Simulation summary

spinel LiRh<sub>2</sub>O<sub>4</sub>
functional: DFT-r2SCAN
site magnetic moment (max.): 0.28 μ_B
spontaneous magnetization: 0.15 T
magnitude of the spin polarization at the Fermi level: 96 %
FM stabilisation energy against the most favourable competing order: 10.4 meV per magnetic atom

Sc4V7C9 (space group Cm)
functional: DFT-r2SCAN
magnetic moment per atom: 0.00 Bohr magnetons per atom

rhombohedral CsZr<sub>21</sub>Bi<sub>14</sub>N<sub>14</sub> (space group No. 148)
functional: DFT-r2SCAN
proportion of the equilibrium particle surface occupied by the dominant facet type: 81 %
elongation of the equilibrium morphology: 1

hexagonal Ga<sub>4</sub>Ti<sub>7</sub>O<sub>16</sub> (0001) (space group No. 194)
functional: DFT-r2SCAN
surface energy: 0.41 J/m2

rhombohedral BiSiS<sub>3</sub> (space group No. 148)
functional: r2SCAN+rVV10
shear modulus: 15 GPa
E: 38 GPa

tetragonal Hf<sub>7</sub>Pd<sub>8</sub>Sn<sub>4</sub>Sb<sub>4</sub> (space group No. 119)
functional: DFT-HSE06
calculated fundamental gap including spin–orbit effects: 0.76 eV

tetragonal Rb<sub>2</sub>CaCdF<sub>6</sub> (space group No. 87)
functional: DD-r2SCANH with spin-orbit coupling
minimum direct energy gap less the fundamental gap with the dielectric-dependent hybrid DD-r²SCANH: 0.40 eV

orthorhombic V<sub>10</sub>CoSi (space group No. 47)
functional: a learned potential, on a structure that the potential relaxed and DFT didn't
volume after relaxation with a machine-learning interatomic potential instead of DFT: 13.08 Å^3/atom
MLFF formation energy E<sub>form</sub> of the MLFF-optimised structure without DFT re-optimisation: -0.135 eV per atom
machine-learned force field energy above the hull of competing phases (MLFF-optimised geometry, not optimised by DFT): 66 meV atom⁻¹

trigonal Li<sub>2</sub>HfN<sub>2</sub> (space group No. 164)
functional: DFT-HSE06
calculated lowest direct bandgap: 3.85 eV
calculated fundamental gap including spin–orbit effects: 2.89 eV

cubic BiRhS (space group No. 198)
functional: DFT-r2SCAN
calculated energy band gap: 0.59 eV

cubic VOs (space group No. 221)
functional: DFT-r2SCAN
magnetic moment per atom: 0.37 Bohr magnetons per atom

ZrTa2O7 (space group C2/c), interstitial H
functional: the study of a defect in DD-RSH-CAM (with r2SCAN's lattice and size correction)
donor level below the CBM (DD-RSH-CAM): 0.77 eV
defect acceptor level above the VBM (DD-RSH-CAM): 5.17 eV
DD-RSH-CAM energy separation between the deepest defect level and the nearer of the VBM and CBM: 0.77 eV
formation energy of interstitial H⁺ with the Fermi level at the valence band maximum (DD-RSH-CAM, H<sub>2</sub> gas reference): -3.42 eV

hexagonal ScAlO<sub>3</sub> (space group No. 194)
functional: DFT-HSE06
calculated energy band gap: 5.97 eV

monoclinic Cu<sub>2</sub>WO<sub>4</sub> (space group No. 15)
functional: DFT-r2SCAN
density: 7.27 g/cc
formation energy ΔE<sub>cp</sub> relative to the most competing phases: 62 meV atom⁻¹
cohesive energy: 5.35 eV per atom

tetragonal Ir<sub>3</sub>Si (101) (space group No. 140)
functional: DFT-r2SCAN
remark: on (101), next to Ir
energy barrier for H<sub>2</sub>O dissociation from the molecularly adsorbed state (r²SCAN): 0.80 eV
activation barrier E<sub>a</sub> for dissociative adsorption of H<sub>2</sub>O(g) calculated with the r2SCAN functional: 0.16 eV
E<sub>FS</sub>(H<sub>2</sub>O dissociation, adjacent fragments, r²SCAN): -0.51 eV
transition-state (TS) energy for H<sub>2</sub>O splitting at the r2SCAN level: 0.16 eV

triclinic YBiAlRhO<sub>6</sub> (space group No. 2), interstitial Na (Na<sub>i</sub>)
functional: the study of a defect (r2SCAN, against HSE06's band edges)
defect formation enthalpy at mid-gap E<sub>F</sub> under the growth conditions most favourable to the defect: 4.88 eV
formation energy of interstitial Na at mid-gap, referenced to elemental Na: 2.57 eV